Q: What does r²SCAN+rVV10 give for a hexagonal wurtzite ZnO(0001) slab between the N-terminated (111) surfaces of two TiN electrodes shorted together (film: 8 cation layers, single domain, electrodes: rock-salt TiN strained to film) (remark: not checked against measurements)?
A: The lower principal epitaxial strain of the electrode on the film (tensile positive) is -4.7 % and the maximum in-plane principal strain applied to the electrode to match the film (positive for tension) is -4.7 %.

Q: What does r²SCAN+rVV10 give for a short-circuited VN(001)/KNbO3(001)/VN(001) heterostructure with KNbO3 in the tetragonal P4mm phase (16 cation planes thick, ending in NbO2 below and KO above, rock-salt VN strained to fit the film, started as one domain) (remark: not checked against measurements)?
A: The lower principal epitaxial strain of the electrode on the film (tensile positive) is -3.1 % and the maximum in-plane principal strain applied to the electrode to match the film (positive for tension) is -3.1 %.